Computed values

Task: estimate the DFT (r2SCAN) result for Sc<sub>2</sub>Mg<sub>2</sub>AgAu<sub>2</sub>Zn (P-4m2, No. 115).
Answer: absorption of a small sphere in water (400 to 700 nm) 28 μm²/μm³ and absorption of a small sphere in water (700 to 1350 nm) 4.7 μm²/μm³

Q: What does DFT (r2SCAN) give for Cu2GeF6 (P42/mnm)?
A: The absorption of a small sphere in water (400 to 700 nm) is 6.3 μm²/μm³ and the absorption of a small sphere in water (700 to 1350 nm) is 3.0 μm²/μm³.

Task: estimate the DFT (r2SCAN) result for HfTa5Mo4 (P4/mmm).
Answer: absorption of a small sphere in water (400 to 700 nm) 13 μm²/μm³ and absorption of a small sphere in water (700 to 1350 nm) 4.8 μm²/μm³

Q: What does DFT (r2SCAN) give for Ba<sub>2</sub>MgZn<sub>5</sub> (P1, No. 1)?
A: The absorption of a small sphere in water (400 to 700 nm) is 19 μm²/μm³ and the absorption of a small sphere in water (700 to 1350 nm) is 5.0 μm²/μm³.

Q: What does DFT (r2SCAN) give for ScZnInSn (Pmmm, No. 47)?
A: The absorption of a small sphere in water (400 to 700 nm) is 14 μm²/μm³ and the absorption of a small sphere in water (700 to 1350 nm) is 3.7 μm²/μm³.

Task: estimate the DFT (r2SCAN) result for BaBe<sub>13</sub> (Fm-3c, No. 226).
Answer: absorption of a small sphere in water (400 to 700 nm) 15 μm²/μm³ and absorption of a small sphere in water (700 to 1350 nm) 5.3 μm²/μm³

Q: What does DFT (r2SCAN) give for NiInTaSe3 (P21/m)?
A: The absorption of a small sphere in water (400 to 700 nm) is 9.6 μm²/μm³ and the absorption of a small sphere in water (700 to 1350 nm) is 3.2 μm²/μm³.

Q: What does DFT (r2SCAN) give for Mg5RhPd6 (Immm)?
A: The absorption of a small sphere in water (400 to 700 nm) is 19 μm²/μm³ and the absorption of a small sphere in water (700 to 1350 nm) is 4.0 μm²/μm³.

Task: estimate the DFT (r2SCAN) result for Pd<sub>12</sub>ZnAl<sub>3</sub> (P4/mmm, No. 123).
Answer: absorption of a small sphere in water (400 to 700 nm) 14 μm²/μm³ and absorption of a small sphere in water (700 to 1350 nm) 5.4 μm²/μm³

Task: estimate the DFT (r2SCAN) result for Y2MnCo3 (P63/mmc).
Answer: absorption of a small sphere in water (400 to 700 nm) 16 μm²/μm³ and absorption of a small sphere in water (700 to 1350 nm) 4.3 μm²/μm³

Task: estimate the DFT (r2SCAN) result for Y<sub>3</sub>Zr<sub>4</sub> (P6<sub>3</sub>/m, No. 176).
Answer: absorption of a small sphere in water (400 to 700 nm) 15 μm²/μm³ and absorption of a small sphere in water (700 to 1350 nm) 4.5 μm²/μm³

Q: What does DFT (r2SCAN) give for CoPdCu (P4/nmm)?
A: The absorption of a small sphere in water (400 to 700 nm) is 18 μm²/μm³ and the absorption of a small sphere in water (700 to 1350 nm) is 3.5 μm²/μm³.

Q: What does r2SCAN+rVV10 give for Sr<sub>3</sub>Ni<sub>2</sub>Sb<sub>4</sub> (C2/m, No. 12)?
A: The absorption of a small sphere in water (400 to 700 nm) is 16 μm²/μm³ and the absorption of a small sphere in water (700 to 1350 nm) is 4.7 μm²/μm³.

Q: What does DFT (r2SCAN) give for SrNiPN (P4/nmm)?
A: The absorption of a small sphere in water (400 to 700 nm) is 10 μm²/μm³ and the absorption of a small sphere in water (700 to 1350 nm) is 21 μm²/μm³.

Task: estimate the DFT (r2SCAN) result for Y2Pt9Bi (P4/mmm).
Answer: absorption of a small sphere in water (400 to 700 nm) 8.9 μm²/μm³ and absorption of a small sphere in water (700 to 1350 nm) 3.8 μm²/μm³

Q: What does DFT (r2SCAN) give for Sc<sub>2</sub>Rh<sub>5</sub>Te (Pbam, No. 55)?
A: The absorption of a small sphere in water (400 to 700 nm) is 11 μm²/μm³ and the absorption of a small sphere in water (700 to 1350 nm) is 3.3 μm²/μm³.

Q: What does DFT (r2SCAN) give for CaTiPt<sub>2</sub>Zn (I-4m2, No. 119)?
A: The absorption of a small sphere in water (400 to 700 nm) is 14 μm²/μm³ and the absorption of a small sphere in water (700 to 1350 nm) is 7.2 μm²/μm³.

Q: What does r2SCAN+rVV10 give for BaCu<sub>2</sub>BiSb (P4/nmm, No. 129)?
A: The absorption of a small sphere in water (400 to 700 nm) is 14 μm²/μm³ and the absorption of a small sphere in water (700 to 1350 nm) is 9.4 μm²/μm³.

Task: estimate the DFT (r2SCAN) result for YScRh<sub>2</sub> (P4/mmm, No. 123).
Answer: absorption of a small sphere in water (400 to 700 nm) 23 μm²/μm³ and absorption of a small sphere in water (700 to 1350 nm) 6.1 μm²/μm³

Task: estimate the DFT (r2SCAN) result for MgAg<sub>3</sub>Zn<sub>8</sub> (P3m1, No. 156).
Answer: absorption of a small sphere in water (400 to 700 nm) 8.9 μm²/μm³ and absorption of a small sphere in water (700 to 1350 nm) 3.2 μm²/μm³

Task: estimate the DFT (r2SCAN) result for ScZr<sub>2</sub>Rh<sub>5</sub> (Pbam, No. 55).
Answer: absorption of a small sphere in water (400 to 700 nm) 11 μm²/μm³ and absorption of a small sphere in water (700 to 1350 nm) 4.3 μm²/μm³

Q: What does DFT (r2SCAN) give for V<sub>6</sub>CoPd (Pm-3, No. 200)?
A: The absorption of a small sphere in water (400 to 700 nm) is 11 μm²/μm³ and the absorption of a small sphere in water (700 to 1350 nm) is 2.4 μm²/μm³.

Task: estimate the DFT (r2SCAN) result for NiPt5 (P4/mmm).
Answer: absorption of a small sphere in water (400 to 700 nm) 12 μm²/μm³ and absorption of a small sphere in water (700 to 1350 nm) 2.4 μm²/μm³

Task: estimate the DFT (r2SCAN) result for NiPdCuAl (F-43m, No. 216).
Answer: absorption of a small sphere in water (400 to 700 nm) 24 μm²/μm³ and absorption of a small sphere in water (700 to 1350 nm) 6.0 μm²/μm³